SrYAl4 (F-43m) / r2SCAN+SOC / density of electronic states g(E) within roughly 0.2 eV on either side of the Fermi level: 0.542 states/eV per atom
W2NbIr (P42/mmc), in the Ta2NbIr lattice / HSE / density of electronic states g(E) within roughly 0.2 eV on either side of the Fermi level: 0.945 states/eV per atom
V7Pt (Im-3m) / WC / density of electronic states g(E) within roughly 0.2 eV on either side of the Fermi level: 0.973 states/eV per atom
Ba2Sr2Pd (P4/mmm) / DFT-LDA (remark: doubtful: the cell isn't fully relaxed) / density of electronic states g(E) within roughly 0.2 eV on either side of the Fermi level: 0.886 states/eV per atom
L12 NbRu3, (111) plane strained biaxially by -2.4% / GGA-PBEsol / density of electronic states g(E) within roughly 0.2 eV on either side of the Fermi level: 1.025 states/eV per atom / avg. Fermi velocity vF: 5.138 10⁵ m/s / total energy per atom referenced to zero strain: 34.16 meV/atom / mean biaxial stress (tension positive): -16.76 GPa
SrAuSn (P63/mmc), in the BaAuSn lattice / HSE / density of electronic states g(E) within roughly 0.2 eV on either side of the Fermi level: 0.716 states/eV per atom
NbTiSi4 (Amm2) / TM / density of electronic states g(E) within roughly 0.2 eV on either side of the Fermi level: 0.417 states/eV per atom
Ti2NiAu (P4mm) / HSEsol / density of electronic states g(E) within roughly 0.2 eV on either side of the Fermi level: 0.468 states/eV per atom / avg. Fermi velocity vF: 4.331 10⁵ m/s / isotropic shear modulus μ (Hill approximation): 71.71 GPa / E_Hill: 189.1 GPa / stiffness matrix element C11: 237.0 GPa / stiffness matrix element C12: 133.8 GPa
WCu (P4/mmm) / HSE / density of electronic states g(E) within roughly 0.2 eV on either side of the Fermi level: 0.619 states/eV per atom / avg. Fermi velocity vF: 5.912 10⁵ m/s
MgAlIn2 (I-4m2), +3% biaxial strain in the (001) plane / LAK / density of electronic states g(E) within roughly 0.2 eV on either side of the Fermi level: 0.377 states/eV per atom / avg. Fermi velocity vF: 13.06 10⁵ m/s / mean biaxial stress (tension positive): 1.376 GPa
Ta5Cr (C2/m), +2% uniaxial strain along [001] / BLYP / density of electronic states g(E) within roughly 0.2 eV on either side of the Fermi level: 1.260 states/eV per atom
MoCo3Si4 (R3) / r²SCAN / density of electronic states g(E) within roughly 0.2 eV on either side of the Fermi level: 0.692 states/eV per atom